Computed values

1. monoclinic Si5CGe4 in No. 8, (010)-oriented surface, 5.6 Å film: GGA-PBEsol calculated band gap Eg 0.0 eV
2. hexagonal Y4ZnC2Bi in No. 187, (11-20)-oriented surface, 3.6 Å film: HSE calculated band gap Eg 0.0 eV
3. orthorhombic Ti2VPd in No. 40: GGA-PBEsol calculated band gap Eg 0.0 eV
4. tetragonal Ti4TaRu5 in No. 123, (110)-oriented surface, 6.5 Å film: r2SCAN+SOC calculated band gap Eg 0.0 eV
5. trigonal ScAg2InO4 in No. 164, (10-10)-oriented surface, 8.4 Å film: HSE calculated band gap Eg 2.0 eV
6. cubic Fr2Se in No. 225, (110)-oriented surface, 8.9 Å film: HSE calculated band gap Eg 1.8 eV
7. cubic BaRa3F8 in No. 221: HSE calculated band gap Eg 8.0 eV
8. orthorhombic NaSi6 in No. 63: r²SCAN calculated band gap Eg 0.0 eV
9. orthorhombic TaMoSe4 in No. 51, atomically thin sheet, 3 layers: HSE06+D3(BJ) calculated band gap Eg 0.0 eV
10. orthorhombic Ti3AlO in No. 63: r²SCAN calculated band gap Eg 0.0 eV
11. monoclinic Hf2TaSSe5 in No. 8, atomically thin sheet, 2 layers: HSE12s calculated band gap Eg 0.0 eV
12. BaInP, (100) film, about 8 Å thick (on the ordered crystal's own axes), with Sr for the outermost Ba: HSE calculated band gap Eg 0.0 eV
13. triclinic InSbS3Se in No. 1: SCAN0 calculated band gap Eg 3.7 eV
14. orthorhombic Ba3Al2Ge2 in No. 71, (100)-oriented surface, 10.8 Å film: BEEF-vdW calculated band gap Eg 0.0 eV
15. rhombohedral CoRh3Te4Br4 in No. 160: HSE calculated band gap Eg 1.5 eV
16. orthorhombic ScMoB2 in No. 38, (010)-oriented surface, 4.9 Å film: HSE calculated band gap Eg 0.0 eV
17. CaHgBr2 in R-3m, (11-20) surface, 6.2 Å film: HSE calculated band gap Eg 3.6 eV
18. tetragonal ScPt5Zn4 in No. 123: HSE calculated band gap Eg 0.0 eV
19. tetragonal Nb2Cu in No. 140, (101)-oriented surface, 7.6 Å film: HSE calculated band gap Eg 0.0 eV
20. Bi3SbS2Te4 in Pm, sheet, 2 layers: HISS calculated band gap Eg 0.7 eV
21. tetragonal Ba2MoO4 in No. 139, (001)-oriented surface, 6.7 Å film: HSE calculated band gap Eg 0.0 eV
22. orthorhombic ZrP2O7 in No. 58, (001)-oriented surface, 10.9 Å film: HSE calculated band gap Eg 4.5 eV
23. trigonal Ti3Pd4In2 in No. 164, (10-10)-oriented surface, 15.4 Å film: HSE calculated band gap Eg 0.0 eV
24. orthorhombic Gd2ZrO5 in No. 63, (001)-oriented surface, 5.4 Å film: HSEsol calculated band gap Eg 3.6 eV
25. triclinic BeAg2SnTeS3 in No. 1: GGA-PBEsol calculated band gap Eg 0.6 eV
26. cubic SrLaCoH6 in No. 216, (110)-oriented surface, 10.3 Å film: HSE (remark: doubtful) calculated band gap Eg 0.4 eV
27. tetragonal CsK2OCl in No. 127: GGA-PBEsol calculated band gap Eg 0.7 eV
28. Na6AsPS8 in Pm: TPSS calculated band gap Eg 2.5 eV
29. orthorhombic BaMg2O3 in No. 71, (100)-oriented surface, 3.5 Å film: HISS calculated band gap Eg 4.1 eV
30. celestite (SrSO4), (001)-oriented surface, 6.9 Å film: HSE calculated band gap Eg 6.8 eV
31. hexagonal Mg4Pt2InAl in No. 187, (11-20)-oriented surface, 9.0 Å film: HSE calculated band gap Eg 0.0 eV
32. cubic Ta3Fe in No. 223: r2SCAN-L calculated band gap Eg 0.0 eV